Simulation summary

Within r2SCAN+rVV10, the reaction Hf-O + HBr → Hf-Br + H-O of one molecule with one Hf-O bond in HfSiO4 in the amorphous state (at one 2.02 Å bond picked as typical, with the attacked Hf bonded to 6 O, and the leaving O to 3 Hf at angles of 113° and 147° to the bond, in the product) (remark: a learned potential made the glass; other bonds change too; the molecule splits at another bond first; the attacked bond doesn't fully break) is found to have a Hf–O distance (attacked atom to leaving atom) of 2.11 Å, an internuclear distance r between the attacked hafnium and the bromine of the attacking molecule of 2.74 Å, a distance of the transferred hydrogen atom from the molecule's bromine atom of 4.52 Å and an O(leaving)–H(transferred) distance of 0.99 Å.